First-principles data

hybrid DFT (HSE06) run on substitutional H on the Se site in freestanding 2H-WSe₂ monolayer (remark: a lower bound, as the guest's own compounds aren't counted; not checked against measurements) finished: E^f(q = 0) at the W-rich limit, H chemical potential set by gaseous H₂ = 1.66 eV, E^f(q = 0) at the Se-rich limit, H chemical potential set by gaseous H₂ = 2.64 eV
r²SCAN+rVV10 run on Ge on W's site in free-standing monolayer 2H-WS2 (remark: a lower bound, as the guest's own compounds aren't counted; not checked against measurements) finished: formation energy in charge state 0, W-rich conditions, with Ge in equilibrium with diamond-structure Ge = 5.38 eV, formation energy in charge state 0, S-rich conditions, with Ge in equilibrium with diamond-structure Ge = 2.83 eV